Crystal	Symmetry	Case	Method	Remark	Solute–vacancy binding energy (positive = attractive) [eV]
NbB2	P6/mmm, #191	vacancy-assisted hafnium migration, on Nb's site, paired with a vacancy of Nb	PBEsol on r2SCAN geometries	not checked against measurements	0.02
OsAl	Pm-3m, #221	vacancy-assisted vanadium migration, starting from V on Os's site and a vacancy of Os, whose lowest pair has V moved to Al's site	PBEsol on r2SCAN geometries	not checked against measurements; the host rearranges differently round the pair and the lone vacancy	0.61
Mo3Al	Pm-3n, #223	vacancy-assisted germanium migration, starting from Ge on Mo's site and a vacancy of Mo, whose lowest pair has Ge moved to Al's site	RPBE on r2SCAN geometries	not checked against measurements; the host rearranges differently round the pair and the lone vacancy	1.34
IrSi	Pnma, #62	vacancy-assisted antimony migration, on Si's site, paired with a vacancy of Si, axes b < a < c	PBEsol on r2SCAN geometries	not checked against measurements	0.47
TaN	P-62m	Ge migration by the vacancy mechanism, on Ta's site, paired with a vacancy of Ta	PBEsol on r2SCAN geometries	not checked against measurements; may not be converged with the cell's size; a structure wasn't relaxed in its final electronic state	-0.33
RhAl	Pm-3m	Sc migration by the vacancy mechanism, on Al's site, paired with a vacancy of Al	RPBE on r2SCAN geometries	not checked against measurements	0.03
Ni2Si	Pnma, #62	vacancy-assisted scandium migration, on Ni's site, paired with a vacancy of Ni, axes b < a < c	RPBE on r2SCAN geometries	not checked against measurements	0.35
ScAl	Pm-3m, #221	vacancy-assisted rhenium migration, on Al's site, paired with a vacancy of Al	RPBE on r2SCAN geometries	not checked against measurements	-0.03